(100) BaBiCdPSr surface (Cmc2<sub>1</sub>, orthorhombic), thickness t = 4.6 Å
functional: r2SCAN+SOC
remark: doubtful: it includes the strain energy of another functional's geometry
surface energy per unit area: 0.65 J m⁻²

La2AgSi2 (C2/m)
functional: HSEsol
calculated E<sub>gap</sub>: 0.00 eV